At the MS2 level, a neutral Zr-on-Ti antisite defect in Ba3ZrTi2O9 [Amm2] (30-atom host supercell, chemical potentials taken from the elemental phases) (remark: doubtful: it includes the strain energy of another functional's geometry) shows a formation energy E_f of -0.94 eV.
At the DFT (PBE) level, a neutral missing N atom in ZrN [P63/mmc] (36-atom supercell, Zr-rich conditions) shows a formation energy E_f of -0.21 eV.